Simulation summary

Compound & Symmetry & Case & Functional & Remark & Result & expt. \\
\hline
Ba$_{2}$TiSnO$_{6}$ & Pmm2, No. 25 & +1% equibiaxial strain in (010) & rigid-ion Morse (force field) & doubtful & strain energy E$_{s}$ 2.064 meV per atom; half-trace of the in-plane stress tensor (compression negative) 2.420 GPa & - \\
MnVCS & P3m1 & +1.2% biaxial strain in the (0001) plane & PBEsol & - & mean density of states in a window of roughly ±0.2 eV centred on E$_{F}$ 0.680 states/eV per atom; spin polarization ratio near the Fermi energy 5.70 %; largest local magnetic moment (spin contribution) 2.071 μ_B; strain energy E$_{s}$ 2.905 meV per atom; half-trace of the in-plane stress tensor (compression negative) 4.247 GPa & - \\
SnSiO$_{4}$ & F$\bar{4}$3m, No. 216 & fixed GeSiO$_{4}$ cell & PBEsol+U & - & calculated bandgap energy 4.28 eV & - \\
NaZnCO$_{3}$F & P$\bar{6}$m2, No. 187 & at a pressure of 2 GPa & PBE & - & atomic volume 11.5 Å³ per atom & - \\
GaB$_{3}$As$_{3}$Sb & Pmm2, No. 25 & - & MACE-MPA-0 (machine-learned potential) & - & elastic-constant Debye temperature T$_{D}$ 379.3 K & - \\
LaY3Al8 & I-42d & - & PBE & - & D$_{calc}$ 4.113 g/cc; average nearest-neighbor distance 2.938 angstrom; a 7.944 angstrom; c 15.90 angstrom & - \\
Rb$_{2}$AuCuO$_{2}$ & C2/m, No. 12 & - & PBE+U+D4 & without LO-TO splitting & highest optical phonon frequency at Γ 558 cm⁻¹ & - \\
TaMo5 & P2/m & - & BLYP & - & atomic volume 16.7 Å³ per atom & - \\
GaSc$_{4}$N$_{5}$ & I4/m, No. 87 & - & PET-OMat-S (machine-learned potential) & - & bulk modulus 191 GPa & - \\
NaCl-type LiH & - & -1.2% equibiaxial strain in (111) & PBEsol & - & strain energy E$_{s}$ 0.758 meV per atom; half-trace of the in-plane stress tensor (compression negative) -1.324 GPa & - \\
Mg$_{3}$ZnO$_{4}$ & Pm$\bar{3}$m, No. 221 & +0.8% equibiaxial strain in (001) & PBE & - & static dielectric constant 14.5 & - \\
ScAuSi & P$\bar{6}$m2, No. 187 & ε$_{biax}$ = -1.5% in the (0001) plane, all other strains zero & PBEsol & doubtful: the average over energy may be far from the value at the Fermi level itself, and can even change the other way & mean density of states in a window of roughly ±0.2 eV centred on E$_{F}$ 0.374 states/eV per atom & - \\
ZrGeO$_{4}$ & P2$_{1}$/c, No. 14 & - & MACE-MPA-0+D3(BJ) (machine-learned potential) & - & Voigt–Reuss–Hill shear modulus 97.19 GPa; Hill-averaged Young's modulus 249.4 GPa; ν$_{VRH}$ 0.283; speed of sound (longitudinal, polycrystalline) 7.567 km s⁻¹; polycrystalline shear wave velocity 4.163 km s⁻¹; elastic-constant Debye temperature T$_{D}$ 616.6 K & - \\
YMnGa & P4/nmm & - & r2SCAN & - & net magnetization 0.98 μB per atom & - \\
antifluorite Mg$_{2}$Ge & - & - & r2SCAN & - & a 6.367 angstrom; D$_{calc}$ 3.120 g/cc; average nearest-neighbor distance 2.757 angstrom & a = 6.38 Å (antifluorite, 298 K), density = 3.09 g/cm³ (298 K) \\
Au$_{2}$Sb & P4/nmm, No. 129 & fixed Zn$_{2}$Sb cell & PBEsol & - & mean density of states in a window of roughly ±0.2 eV centred on E$_{F}$ 0.393 states/eV per atom & - \\
Li$_{2}$CaMgAsPO$_{8}$ & P3, No. 143 & - & MACE-MPA-0 (machine-learned potential) & - & heat of formation -2.45 eV/atom & - \\
Cr$_{2}$Nb$_{3}$N$_{5}$ & P$\bar{6}$m2, No. 187 & - & PBE & - & mean density of states in a window of roughly ±0.2 eV centred on E$_{F}$ 0.419 states/eV per atom & - \\
GeSn$_{2}$S$_{3}$Se$_{3}$ & P3m1, No. 156 & - & rev-vdW-DF2 & doubtful: the gap is so narrow that the bands may be crossed or inverted & calculated minimum direct energy gap 0.435 eV & - \\
MgCu$_{2}$ & Fd$\bar{3}$m, No. 227 & - & r2SCAN & without LO-TO splitting & highest optical phonon frequency at Γ 307 cm⁻¹ & - \\
NaBeSb & P6$_{3}$/mmc, No. 194 & -2.4% equibiaxial strain in (0001) & WC & - & calculated bandgap energy 0.71 eV & - \\
CdInGaO$_{4}$ & Imma, No. 74 & - & PBE & - & average electron effective mass 0.16 m_0 & - \\
cubic CsPbBr3 & Pm-3m & +1.6% uniaxial strain along [111] & MACE-MPA-0 (machine-learned potential) & - & strain energy E$_{s}$ 0.407 meV per atom; uniaxial stress σ (positive in tension) 0.186 GPa & - \\
WMoO6 & P4mm & at 3 GPa & LDA & - & lowest optical-branch frequency at the BZ center (negative for an imaginary mode) -781.2 cm⁻¹ & - \\
Nb$_{2}$C & P$\bar{3}$m1, No. 164 & - & PBEsol & - & heat of formation -0.56 eV/atom & Nb2C (phase not stated): formation enthalpy = -194.97 kJ/mol (298 K) \\
Ti$_{2}$CN & Pmmn, No. 59 & under uniaxial strain of -0.8% in the [010] direction & r2SCAN & - & a 3.033 angstrom; cell length b 4.243 angstrom; c 6.084 angstrom; D$_{calc}$ 5.165 g/cc; average nearest-neighbor distance 2.119 angstrom; minimum first-shell coordination distance d$_{min}$ of N 2.122 angstrom & - \\
LiNbS$_{3}$ & Cc, No. 9 & at a pressure of 16 GPa & TPSS & doubtful: it includes the strain energy of another functional's geometry & enthalpy with the R$\bar{3}$c phase taken as zero -130.0 meV per atom & - \\
CdZn$_{3}$SeTe$_{3}$ & P3m1, No. 156 & at a pressure of 3 GPa & PBEsol & - & a 4.191 angstrom; c 13.94 angstrom; D$_{calc}$ 6.034 g/cc; average nearest-neighbor distance 2.556 angstrom; minimum first-shell coordination distance d$_{min}$ of Te 2.568 angstrom; maximum distance from Te to its first-shell neighbors 2.706 angstrom & - \\
Ti2ZrMoC4 & C2/m & - & LDA (VWN) & - & calculated bandgap energy 0.00 eV & - \\
K2Pb2Cr2O7 & P-3 & - & r2SCAN & - & largest local magnetic moment (spin contribution) 1.790 μ_B & - \\
Ga$_{6}$Al$_{2}$TeSe$_{7}$ & P3m1, No. 156 & - & SevenNet-l3i5+D3(BJ) (machine-learned potential) & - & bulk modulus 27 GPa & - \\
Mg14SiPb & Amm2 & - & SevenNet-l3i5 (machine-learned potential) & without LO-TO splitting & highest optical phonon frequency at Γ 224 cm⁻¹ & - \\